Compound & Space group & System & Theory & Remark & Result \\
\hline
molybdenum mononitride (MoN) & #62 & Be in solid solution, chemical-potential range limited by precipitation of the pure elements or by vacancies forming spontaneously, without other compounds as competing phases & optB86b-vdW on r2SCAN geometries & the same calculation in r2SCAN missed its lab check; the perfect host can distort, which makes this less sure; this route is in doubt & equilibrium activation energy Q for diffusion via Mo vacancies in the Mo-rich limit, measured from its lowest-energy site 3.15 eV; N-rich equilibrium activation enthalpy of diffusion via V_Mo, with its most stable site as the zero of energy 2.08 eV \\
dimolybdenum carbide (Mo$_{2}$C) & #60 & Li in solid solution, chemical-potential range limited by precipitation of the pure elements or by vacancies forming spontaneously, without other compounds as competing phases & RPBE on r2SCAN geometries & the same calculation in r2SCAN missed its lab check & equilibrium activation energy Q for diffusion via Mo vacancies in the Mo-rich limit, measured from its lowest-energy site 4.99 eV; C-rich equilibrium activation enthalpy of diffusion via V_Mo, with its most stable site as the zero of energy 4.72 eV \\